Ti2S3Se (space group P3m1), neutral vacant selenium site, 24-atom cell, from the pure elements
functional: DFT-LDA
remark: doubtful: it includes the strain energy of another functional's geometry
formation enthalpy: 2.6 eV

iron monoaluminide (FeAl) (space group Pm-3m), (110) slab, 6.0 Å film
functional: DFT (PBE)
net magnetization: 0.8 μ_B/atom

lithium indium oxide (LiInO2) (space group R-3m), (11-20) slab, 4.8 Å film
functional: PBE0@PBE
valence band maximum below the vacuum level: 6.7 eV

Mo2S3Se (space group P21/m)
functional: r2SCAN+rVV10
mh* (harmonic average over directions): 0.793 m0

SnGeSi2O8 (space group Immm), tantalum-on-tin substitution, 1 in 4
functional: PET-OMat-S (machine-learned potential)
substitution energy: -3.6 eV

InGaO3 (space group R-3), (0001) surface, 9.4 Å film
functional: HSE06@PBE
theoretical band gap: 3.5 eV
observed: bulk InGaO3 (β-Ga2O3 type, C2/m): band gap 3.3 eV (approximate)

ZrSiC2 (space group P3m1), scandium-on-zirconium substitution (site 1 of 2), 1 in 8
functional: DFT (r2SCAN)
length of lattice vector a: 3.322 Å
length of lattice vector c: 11.12 Å
doped-site bond distance d_avg, averaged over the 4 nearest neighbours: 2.169 Å
change in average atomic volume: -0.519 %

Nb2S3Se (space group P3m1), neutral Nb vacancy (next to 3 S and 3 Se), 24-atom cell, from the pure elements
functional: PBE+D3(BJ)
formation enthalpy: 4.5 eV